{"compound": "rubidium tantalum oxide (RbTaO3)", "space_group": "R3m", "method": "r²SCAN", "high-frequency dielectric constant ε∞": 4.79, "lowest Γ-point optical vibrational wavenumber [cm-1]": 135, "highest Γ-point phonon frequency including LO–TO splitting [cm-1]": 744, "average frequency of the IR-active modes [cm-1]": 169}
{"compound": "BiB2O4F", "space_group": "P32", "method": "HSE06", "high-frequency dielectric constant ε∞": 3.44, "lowest Γ-point optical vibrational wavenumber [cm-1]": 83, "highest Γ-point phonon frequency including LO–TO splitting [cm-1]": 1186}
{"compound": "rubidium titanium selenide (Rb2TiSe3)", "space_group": "Cmcm", "method": "r²SCAN", "high-frequency dielectric constant ε∞": 5.46}
{"compound": "NaBCNH3", "space_group": "P-3m1", "method": "HSE06", "high-frequency dielectric constant ε∞": 2.24, "lowest Γ-point optical vibrational wavenumber [cm-1]": -23, "highest Γ-point phonon frequency including LO–TO splitting [cm-1]": 2509}
{"compound": "scandium zirconium oxide (Sc2ZrO5)", "space_group": "P-1", "method": "r²SCAN", "high-frequency dielectric constant ε∞": 4.54, "lowest Γ-point optical vibrational wavenumber [cm-1]": 114, "highest Γ-point phonon frequency including LO–TO splitting [cm-1]": 778, "average frequency of the IR-active modes [cm-1]": 222}
{"compound": "Pb(N3)Br", "space_group": "Pnma", "method": "r²SCAN", "high-frequency dielectric constant ε∞": 5.20}
{"compound": "lead vanadium oxide (PbV2O6)", "space_group": "C2/m", "method": "r²SCAN", "high-frequency dielectric constant ε∞": 4.87, "minimum optical vibrational frequency [cm-1]": 49, "highest Γ-point phonon frequency including LO–TO splitting [cm-1]": 1025, "maximum principal refractive index n_max": 2.30, "maximum principal-axis Born charge Z* for V [e]": 5.82}
{"compound": "Na4C2N4H2(CN2)", "space_group": "C2", "method": "r²SCAN", "high-frequency dielectric constant ε∞": 2.61, "minimum optical vibrational frequency [cm-1]": -66, "highest Γ-point phonon frequency including LO–TO splitting [cm-1]": 3338}
{"compound": "alpha-Ga4GeO8", "space_group": "C2/m", "method": "r²SCAN", "high-frequency dielectric constant ε∞": 3.62, "lowest Γ-point optical vibrational wavenumber [cm-1]": 110, "highest Γ-point phonon frequency including LO–TO splitting [cm-1]": 821}
{"compound": "LiAgAs2Te4", "space_group": "C2/m", "method": "r²SCAN", "high-frequency dielectric constant ε∞": 22.86}
{"compound": "palladium tin sulfide (PdSnS)", "space_group": "P213", "method": "r²SCAN", "high-frequency dielectric constant ε∞": 27.52}
{"compound": "Pb(SCN)Cl", "space_group": "Pnma", "method": "r²SCAN", "high-frequency dielectric constant ε∞": 5.04}
{"compound": "Rb2SiO3", "space_group": "Cmcm", "method": "r²SCAN", "high-frequency dielectric constant ε∞": 2.48, "lowest Γ-point optical vibrational wavenumber [cm-1]": 70, "highest Γ-point phonon frequency including LO–TO splitting [cm-1]": 1081, "average frequency of the IR-active modes [cm-1]": 149}
{"compound": "mercury bromide (HgBr)", "space_group": "I4/mmm", "method": "r²SCAN", "high-frequency dielectric constant ε∞": 5.82}
{"compound": "Na2TeO3", "space_group": "Cm", "method": "r²SCAN", "high-frequency dielectric constant ε∞": 3.20, "lowest Γ-point optical vibrational wavenumber [cm-1]": 107, "highest Γ-point phonon frequency including LO–TO splitting [cm-1]": 728, "average frequency of the IR-active modes [cm-1]": 162}
{"compound": "vacancy-ordered double perovskite Tl2ZrCl6", "space_group": "Fm-3m", "method": "r²SCAN", "high-frequency dielectric constant ε∞": 3.66, "minimum optical vibrational frequency [cm-1]": -37, "highest Γ-point phonon frequency including LO–TO splitting [cm-1]": 343, "maximum principal refractive index n_max": 1.91, "maximum principal-axis Born charge Z* for Zr [e]": 4.39}
{"compound": "Tl2TeS3", "space_group": "Pnma", "method": "r²SCAN", "high-frequency dielectric constant ε∞": 7.12}
{"compound": "SnICl", "space_group": "P21/m", "method": "r²SCAN", "high-frequency dielectric constant ε∞": 5.90}
{"compound": "rock-salt BaO", "space_group": "Fm-3m", "measured": "electronic permittivity 3.8 (rock-salt)", "method": "r²SCAN", "high-frequency dielectric constant ε∞": 3.88, "lowest Γ-point optical vibrational wavenumber [cm-1]": 103, "highest Γ-point phonon frequency including LO–TO splitting [cm-1]": 404, "average frequency of the IR-active modes [cm-1]": 103}
{"compound": "rubidium hafnium oxide (Rb2Hf3O7)", "space_group": "P2/m", "method": "r²SCAN", "high-frequency dielectric constant ε∞": 3.31}
{"compound": "RhGeSi2As3", "space_group": "P1", "method": "r²SCAN", "high-frequency dielectric constant ε∞": 18.02}
{"compound": "KScH2O", "space_group": "P4/mmm", "method": "r²SCAN", "high-frequency dielectric constant ε∞": 3.87, "minimum optical vibrational frequency [cm-1]": 146, "highest Γ-point phonon frequency including LO–TO splitting [cm-1]": 1427, "maximum principal refractive index n_max": 2.10, "maximum principal-axis Born charge Z* for Sc [e]": 5.66}
{"compound": "Sr2ZrO4", "space_group": "Pbca", "method": "r²SCAN", "high-frequency dielectric constant ε∞": 3.84, "lowest Γ-point optical vibrational wavenumber [cm-1]": 65, "highest Γ-point phonon frequency including LO–TO splitting [cm-1]": 781, "average frequency of the IR-active modes [cm-1]": 139}
{"compound": "Ba2BiBrCl6", "space_group": "Imm2", "method": "r²SCAN", "high-frequency dielectric constant ε∞": 4.03}